In-Ga-Zn oxide (amorphous, 3:1:1 metal atomic ratio), In atom (with a share of the trapped electrons; neighbours O at 2.16, 2.20, 2.25 and 2.27 Å; nearest metal In at 2.78 Å; 1.99 Å from the defect) at an O vacancy holding one H (charge -1; as H on metal; the missing O was bonded to 3 In; nearest metals In at 1.8 Å, In at 2.0 Å, In at 2.5 Å, Zn at 2.6 Å and In at 3.6 Å)
functional: LAK on r2SCAN geometries
remark: such values missed their lab check, which had only other elements; a learned potential made the glass; metals trap two of the electrons, and in HSE06 such forms are almost never as stable as charge +1
quadrupole coupling C_Q of ¹¹⁵In: -181 MHz
field-gradient asymmetry η: 0.69

beta-gallium oxide in C2/m, #12, C–Ca defect pair (C$_\text{O}$–Ca$_\text{Ga}$), net charge 0, Ga and O sites with coordination numbers 6 and 3 respectively, defect symmetry C1
functional: r²SCAN
bond length C-O (at the defect): 1.431 Å
net spin moment: 1 μB

clean (100)-oriented MgO surface, Cl atom (bonded to Si, and to Mg of the surface) of intact adsorbed SiMe3Cl, adsorbed at a surface density of 0.71 × 10¹⁴ per cm²
functional: r2SCAN ΔSCF on r2SCAN+rVV10 geometries
remark: its lab check passed, but had no case like this; at best metastable, as a reacted form is lower
core-level Cl 2p3/2 binding energy (from the vacuum level of the adsorbate-free surface, calibrated to one measured line): 204.87 eV

the gas-phase dissociative electron attachment e⁻ + SbH2(SiH3) → SbH2 + SiH3⁻
functional: r2SCAN-D4//ωB97X-D3(BJ)
remark: not checked against measurements
thermochemical threshold energy at 0 K: 1.04 eV